Simulation summary

With a mean-field microkinetic model on RPBE//rev-vdW-DF2 (worse than guessing on published processes), we obtain for ZrSi$_{2}$ grown by thermal ALD on Si-terminated ZrSi$_{2}$(021) (indexed with c < a < b) from ZrBr$_{4}$ and Si$_{2}$H$_{6}$ in sequence (doses: 10 Pa for 2 s then 100 Pa for 10 s, with 5 s purges) (remark: this model missed its lab check; some by-products' volatility is assumed; no growth of ZrSi2; that may be false, as this functional puts deposition too far uphill) a net Si growth per cycle at 100 °C of 0.00 atoms/nm², a net Zr growth per cycle at 100 °C of 0.00 atoms/nm², a net Si growth per cycle at 200 °C of 0.00 atoms/nm², a net Zr growth per cycle at 200 °C of 0.00 atoms/nm², a net Si growth per cycle at 300 °C of 0.00 atoms/nm² and a net Zr growth per cycle at 300 °C of 0.00 atoms/nm².
With a mean-field microkinetic model on RPBE//rev-vdW-DF2 (worse than guessing on published processes), we obtain for thermal ALD of TiSi2 on Si-terminated C49-TiSi2(021) (axes a < c < b) from TiCpCl3, then Si2Cl6, then H2 (doses: 10 Pa for 2 s then 100 Pa for 10 s then 100 Pa for 10 s, with 5 s purges) (remark: this model missed its lab check; the model has no sink for the precursor's carbon, so any that stays limits growth; no growth of TiSi2; that may be false, as this functional puts deposition too far uphill) a net Si growth per cycle at 100 °C of 0.00 atoms/nm², a net Ti growth per cycle at 100 °C of 0.00 atoms/nm², a net Si growth per cycle at 200 °C of 0.00 atoms/nm², a net Ti growth per cycle at 200 °C of 0.00 atoms/nm², a net Si growth per cycle at 300 °C of 0.00 atoms/nm² and a net Ti growth per cycle at 300 °C of 0.00 atoms/nm².
Calculations on thermal ALD of Ti5Si3 on Si/Ti-terminated Ti5Si3(0001) from TiCl4, then Si2Cl6, then H2 (doses: 10 Pa for 2 s then 100 Pa for 10 s then 100 Pa for 10 s, with 5 s purges) with a mean-field microkinetic model on rev-vdW-DF2 (worse than guessing on published processes) (remark: this model missed its lab check; some by-products' volatility is assumed; etching; that may be false, as this functional puts deposition too far uphill; the amount may depend on the film's assumed reach) yield a net Si growth per cycle at 400 °C of -5.6 atoms/nm² and a net Ti growth per cycle at 400 °C of -9.4 atoms/nm².